Simulation summary

r²SCAN run on Pb4SSeTe2 (Pmm2), +1.6% biaxial strain parallel to (010) finished: average volume per atom = 32 Å³/atom